Computed values

Task: estimate the PET-OMat-S (machine-learned potential) result for AlB2GaN4 (#6).
Answer: ΔHf -0.72 eV per atom

Q: What does MACE-MPA-0 (machine-learned potential) give for MgO6ZnZr2 (#8)?
A: The ΔHf is -2.86 eV per atom.